When LiInO2 in R-3m is calculated with MS2, the electron effective mass is 0.32 electron masses.

We ran PBE on BaPbHf2O6 in P4/mmm, no. 123 ((001)-plane biaxial strain: -1%) and found that its electron effective mass is 0.74 electron masses.